r²SCAN gives ZnHfN2(11-20) surface [R-3m, no. 166] (13.2 Å slab) a VBM depth below vacuum of 4.43 eV.